First-principles data

Calculations on V_O with added N near the a-HfO₂/a-SiO₂ interface (model 2) (at a depth of 1.0 Å in amorphous HfO₂ from interface 1) with HSE06 hybrid DFT (remark: one site in one model; a metastable level; this method missed its lab check) yield a (+2/+1) charge transition level above the a-HfO₂ VBM of 2.47 eV and a (+1/0) charge transition level above the a-HfO₂ VBM of 1.47 eV.